Simulation summary

Task: estimate the r2SCAN+U result for monoclinic Co1 Cu2 F9 Rb3 (Cm, #8).
Answer: electron band mass 3.00 mₑ

Task: estimate the r2SCAN+U result for orthorhombic Co3 O12 P3 Sr1 (Imma, #74).
Answer: electron band mass 2.50 mₑ

Task: estimate the r2SCAN+U result for trigonal Ag1 F6 Ni1 Sc1 (P-31c, #163).
Answer: electron band mass 0.61 mₑ

Task: estimate the r2SCAN+rVV10 result for monoclinic K2 Np1 Pu1 Se4 (P2/m, #10).
Answer: electron band mass 9.50 mₑ

Q: What does r2SCAN+rVV10 give for monoclinic C14H8N2 (P21/c, #14)?
A: The electron band mass is 3.30 mₑ.

Task: estimate the r2SCAN+rVV10 result for monoclinic ordered Hg0.5Cd0.5Cl2 (C2/m, #12).
Answer: electron band mass 0.44 mₑ

Q: What does r2SCAN give for monoclinic Ca3 Mg1 Nb2 O9 (P21/c, #14)?
A: The electron band mass is 1.50 mₑ.

Q: What does r2SCAN+U+rVV10 give for orthorhombic C3H9F6N3O2V2 (P2221, #17)?
A: The electron band mass is 8.10 mₑ.